Computed values

crystal & space group & system & method & calculated band gap [eV] & experiment \\
\hline
CdHg$_{2}$ZnTe$_{4}$ & Pmm2 & +2.4% axial strain along [001] at fixed cross-section & DFT (r2SCAN) & 0.25 & - \\
B1 ZnO & - & (110) in-plane biaxial strain of -3%, no out-of-plane cell relaxation & DFT (PBE) & 0.91 & unstrained ZnO (P63mc): band gap = 3.37 eV (300 K) \\
Ba2Ag2PAs & P-6m2 & - & hybrid DFT (HSE06) & 0.65 & - \\
TiHfCN & R3m & +2.25% [1$\bar{1}$00]/[0001] shear strain & DFT (PBEsol) & 0.00 & - \\
ThCr2Si2-type LaCo2P2 & I4/mmm & +3% biaxial strain in the (110) plane & DFT (PBE) & 0.00 & unstrained LaCo2P2 (I4/mmm): band gap = 0 eV (a metal, no gap) \\
CaAu5 & F-43m & -2% biaxial strain in the (111) plane & DFT (r2SCAN) & 0.00 & unstrained CaAu5 (AuBe5 type, F-43m): band gap = 0 eV (a metal, no gap) \\
InGaSeTe & P3m1 & +3.6% [11$\bar{2}$0]/[1$\bar{1}$00] shear strain & PBE+D3(BJ) & 0.29 & - \\
InAlN$_{2}$ & P3m1 & - & DFT (r2SCAN) & 1.26 & Al0.5In0.5N (alloy, wurtzite, P63mc): optical gap = 2.56 eV (film, sputtered on sapphire, degenerate n-type 10^20-10^21 cm-3, Burstein-Moss shifted) \\